{"formula": "Rb3MnSc3Te8", "sg": "R-3m", "xc": "r²SCAN+rVV10", "average Bader volume per Rb atom [Å^3]": 29.7, "average Bader volume per Mn atom [Å^3]": 13.6, "average Bader volume per Sc atom [Å^3]": 11.7, "average Bader volume per Te atom [Å^3]": 45.5}
{"formula": "MoFe5Pt6", "sg": "Immm", "xc": "r2SCAN", "absolute value of the spin moment μ_S at the Mo site (SOC included) [Bohr magnetons]": 0.94, "absolute value of the spin moment μ_S at the Pt site (SOC included) [Bohr magnetons]": 0.26, "net spin magnetisation including spin-orbit coupling [μB per formula unit]": 15.83}
{"formula": "Rb3ScU2Se6", "sg": "C2/m", "xc": "r²SCAN+rVV10", "energy above the ground-state hull [meV/atom]": 11, "cohesive energy of the solid [eV atom⁻¹]": 4.60, "density [g/cm^3]": 5.69}
{"formula": "Ca4Ag3Zn", "sg": "Pmm2", "xc": "r2SCAN", "unscreened Drude plasma energy [eV]": 4.25, "minimum unscreened plasma energy over polarizations [eV]": 3.77, "lowest plasmon excitation energy [eV]": 10.05, "−Re(ε)/Im(ε) at a wavelength of 633 nm": 1.0, "absorptance averaged over the solar spectrum in the opaque limit [%]": 26, "VLT (10 nm film) [%]": 44}
{"formula": "CrSnO(BO3)", "sg": "Pnma", "xc": "r²SCAN+U", "energy above the ground-state hull [meV/atom]": 0.0, "density [g/cm^3]": 4.86, "ΔE_f with SOC [eV atom⁻¹]": -2.251}
{"formula": "ordered ScTe0.2Se0.8", "sg": "Immm", "xc": "r2SCAN", "atomic volume [Å³ per atom]": 21}
{"formula": "LaMgCo", "sg": "Cmcm", "xc": "r2SCAN", "atomic volume [Å³ per atom]": 24}
{"formula": "LaScO3 (lanthanum scandate)", "sg": "R-3c", "xc": "r2SCAN", "density of states effective mass for electrons [m0]": 2.8, "effective density of states for electrons at room temperature [cm^-3]": 1.1e+20, "energy difference between the first and second conduction bands [eV]": 0.14, "hole eff. mass [m0]": 1.1, "hole density-of-states effective mass [m0]": 1.0, "valence-band effective DOS at room temperature [cm^-3]": 2.7e+19}
{"formula": "Hf4AlC3", "sg": "P63/mmc", "xc": "r2SCAN", "ρλ figure of merit along the worst transport axis [×10⁻¹⁶ Ω m²]": 79.5}
{"formula": "Ba2SrThTe7", "sg": "Imm2", "xc": "r²SCAN+rVV10", "V_zz(Ba) [×10²¹ V/m²]": 2.75, "η_Q(Ba)": 0.48, "absolute value of the nuclear quadrupole coupling constant of barium [MHz]": 15.7, "max. NQR freq. (Ba) [MHz]": 8.16, "V_zz(Sr) [×10²¹ V/m²]": 0.89, "η_Q(Sr)": 0.87}
{"formula": "Y3Pd4In2", "sg": "C2/m", "xc": "r2SCAN", "stiffness coefficient c11 [GPa]": 96.3, "stiffness coefficient c12 [GPa]": 77.8, "stiffness coefficient c13 [GPa]": 63.6, "stiffness coefficient c22 [GPa]": 146, "stiffness coefficient c23 [GPa]": 93.5, "stiffness coefficient c33 [GPa]": 124}
{"formula": "BaMg2Si", "sg": "P4/nmm", "xc": "r2SCAN", "unscreened plasma frequency [eV]": 2.57, "root-mean-square Fermi velocity [×10⁵ m/s]": 5.63, "λ × ρ_0 [×10⁻¹⁶ Ω m²]": 44.3, "smallest intraband plasma frequency [eV]": 1.11, "highest plasma frequency ω_p in any direction [eV]": 3.05, "electrical resistivity times electron mean free path (ρ·λ) for transport along the best axis [×10⁻¹⁶ Ω m²]": 31.5}
{"formula": "La2AuO4", "sg": "Cmce", "xc": "r2SCAN", "unscreened plasma frequency [eV]": 3.21, "root-mean-square Fermi velocity [×10⁵ m/s]": 8.47, "λ × ρ_0 [×10⁻¹⁶ Ω m²]": 40.3, "smallest intraband plasma frequency [eV]": 0.04, "highest plasma frequency ω_p in any direction [eV]": 3.95, "electrical resistivity times electron mean free path (ρ·λ) for transport along the best axis [×10⁻¹⁶ Ω m²]": 26.8}
{"formula": "Bi2CoMnO6", "sg": "C2/c", "xc": "r²SCAN+U", "energy separation between the spin-up and spin-down valence band maxima [eV]": 0.06, "spin splitting between the conduction band edges [eV]": 1.14}
{"formula": "Li10Mg4O9", "sg": "P42/nmc", "xc": "r2SCAN", "average electron effective mass [m0]": 0.59}
{"formula": "Cu2Ag3", "sg": "P4/nmm", "xc": "r2SCAN", "bulk modulus [GPa]": 118}